DFT results

1. intermetallic CoAl (space group P2_13), +1% uniaxial strain along [001], other dimensions held: PBEsol mean distance to the nearest neighbour 2.367 Å, shortest distance from Al to its first shell of neighbours 2.367 Å, longest distance from Al to its first shell of neighbours 2.834 Å